Computed values

H on O's site (1.3 Å outside the electrode's outer plane; nearest its centre are H at 0.0 Å, W at 1.9 Å and W at 2.0 Å) in a stack of sandwich of non-crystalline HfO2 between tungsten (110) slabs enriched in oxygen by 6.2 atoms per nm² was studied in PBEsol on r2SCAN geometries (remark: atoms' shifts narrowly missed their lab check; one small model of the interface; the stack has a lower, rebuilt form), where its defect-induced initial-state O 1s binding-energy shift for one atom 2.7 Å from the defect center (higher-valued of 2 site types at that distance) equals 0.15 eV, its defect-induced initial-state W 4f core-level shift for one atom 2.8 Å from the defect center equals -0.02 eV, its defect-induced initial-state O 1s core-level shift for one atom 2.8 Å from the defect center equals 0.04 eV, its defect-induced initial-state Hf 4f core-level shift for one atom 3.0 Å from the defect center equals -0.09 eV, its defect-induced initial-state O 1s core-level shift for one atom 3.0 Å from the defect center equals -0.01 eV and its defect-induced initial-state W 4f core-level shift for one atom 3.2 Å from the defect center equals 0.00 eV.

Within PW6B95-D3(BJ)//ωB97X-D3(BJ), the gas-phase ligand exchange Rh(EtCp)(CO)2 + AlH3 → RhH(CO)2 + AlH2(EtCp) (remark: not checked against measurements) is found to have a H(products) − H(reactants) at 298 K of 79.6 kJ mol⁻¹.

A surface C atom (bonded to 3 Si, and to B of the adsorbate; 0.1 Å above the adsorbate-free surface's top heavy atom) beside reacted BCl3 (split into BCl2 (on C and Si) and Cl (on Si)) on clean hexagonal 4H-SiC(11-20) (θ = 0.93 nm⁻²) was studied in r2SCAN ΔSCF on r2SCAN+rVV10 geometries (remark: its lab check passed, but had no case like this; other products may be lower), where its C 1s BE (vs. E_vac of the adsorbate-free surface, one-point calibration to experiment) equals 288.86 eV, its C 1s relative binding energy (substrate line set to zero) equals 1.05 eV, its initial-state component of the C 1s binding energy shift with respect to the substrate line equals 0.84 eV and its final-state component of the C 1s CLS (referenced to the substrate line) equals 0.21 eV.

AlP (F-43m) with Se on 3.12% of the P sites (7.6×10²⁰ cm⁻³) (periodic array of neutral dopants, at the undoped r2SCAN lattice) was studied in r2SCAN meta-GGA (remark: not checked against measurements), where its mean stress-free linear lattice strain equals 0.047 %, its linear lattice strain per unit dopant concentration equals 0.62 Å³ and its calculated band gap change due to dopant-induced lattice strain alone equals 0.003 eV.